When the BeZn$_{3}$SeTe$_{3}$(010) surface [Cm] (6.2 Å thick) is calculated with HSE, the mean nearest-neighbour (NN) spacing is 2.432 Å, the extent of the slab's atomic coordinates along the surface normal is 4.725 Å and the min. internuclear distance is 2.152 Å.
We ran r²SCAN on the V$_{7}$Pt(100) surface [I4/mmm] (10.5 Å thick) and found that its mean nearest-neighbour (NN) spacing is 2.510 Å, its extent of the slab's atomic coordinates along the surface normal is 8.461 Å and its min. internuclear distance is 2.436 Å.
When the SrRuPb$_{2}$O$_{6}$(001) surface [P2$_{1}$/c] (8.3 Å thick) is calculated with GGA-PBEsol, the mean nearest-neighbour (NN) spacing is 2.034 Å, the extent of the slab's atomic coordinates along the surface normal is 7.766 Å and the min. internuclear distance is 1.788 Å.
We ran r²SCAN on the BaRh$_{2}$Sn(10$\bar{1}$0) surface [P6$_{3}$/mmc] (7.9 Å thick) and found that its mean nearest-neighbour (NN) spacing is 2.689 Å, its extent of the slab's atomic coordinates along the surface normal is 6.707 Å and its min. internuclear distance is 2.579 Å.